According to TASK on r²SCAN geometries, Zn₂SnO₄ (P₄₁₂₂) with 12.5% Ta substitution for Zn (3.1×10²¹ cm⁻³) (periodic supercell, dopant charge state q = 0, site next to 6 O, undoped r2SCAN cell parameters, site point group 1, SOC not included) (remark: not checked against measurements; its carriers are neither clearly free nor bound) has a calculated mean energy of the second-lowest minority-spin impurity band in the gap (above the valence band edge) of 2.14 eV, a calculated bottom of the second-lowest minority-spin impurity band in the gap (above the valence band edge) of 1.47 eV, a calculated top of the second-lowest minority-spin impurity band in the gap (above the valence band edge) of 2.49 eV, a filling of the second-lowest minority-spin impurity band in the gap of 100 %, a share on Ta of the second-lowest minority-spin impurity band in the gap of 6 % and a share on Ta's neighbors of the second-lowest minority-spin impurity band in the gap of 41 %.
At the HSE06 on r²SCAN geometries level, Cd-substituted 4H-SiC (P63mc, dopant concentration 7.6×10²⁰ cm⁻³, 1.56% of C positions) (r2SCAN cell dimensions of the dopant-free crystal, periodic neutral dopants, h site 4-fold coordinated by Si, local point group 3m, spin-orbit effects excluded) (remark: not checked against measurements) shows a calculated mean energy of the second-lowest minority-spin impurity band in the gap (above the valence band edge) of 2.83 eV, a calculated bottom of the second-lowest minority-spin impurity band in the gap (above the valence band edge) of 2.68 eV, a calculated top of the second-lowest minority-spin impurity band in the gap (above the valence band edge) of 3.19 eV, a filling of the second-lowest minority-spin impurity band in the gap of 0.0 %, a share on Cd of the second-lowest minority-spin impurity band in the gap of 28 % and a share on Cd's neighbors of the second-lowest minority-spin impurity band in the gap of 29 %.